Computed values

MnCoPt3Pd3 (P-4m2, No. 115), ε_[001] = -3.6%, uniaxial; DFT-PBEsol; density of states within about 0.2 eV of the Fermi level: 1.340 states/eV per atom; spin polarisation near the Fermi level: -36.75 %; largest spin moment on one atom: 3.952 μB
BaMgTi2O6 (R3m, No. 160); DFT-PBEsol; lowest optical phonon at the zone centre (negative if imaginary): -171.1 cm⁻¹
Cs2HfCl3I3 (R3m, No. 160); PBEsol0; theoretical band gap: 4.2 eV
Zr3PtS8 (R-3m, No. 166), -1% (11-20) biaxial strain; PET-OMat-S (machine-learned potential); energy relative to the unstrained cell: 1.123 meV/atom; mean in-plane stress, positive in tension: -0.830 GPa
WPt (P4/mmm, No. 123), ε_[110] = -3%, uniaxial; EAM (force field); energy relative to the unstrained cell: -0.864 meV/atom; uniaxial stress, positive in tension: 0.707 GPa
aluminium oxide (R-3, No. 148), -1.5% (0001) biaxial strain; hybrid DFT (HSE06); theoretical band gap: 7.8 eV; vs experimental value: unstrained Al2O3 (α, R-3c): band gap 8.8 eV (direct)
YScN2 (P4/mmm); rSCAN; hole mass (harmonic mean over directions): 0.366 m_e
Bi2MoN2O2 (P-6m2, No. 187), under 2.5 GPa pressure; LAK; density of states within about 0.2 eV of the Fermi level: 0.398 states/eV per atom